Task: estimate the r2SCAN meta-GGA result for AlAgMg2S4 (I-42m).
Answer: formation energy -1.3 eV/atom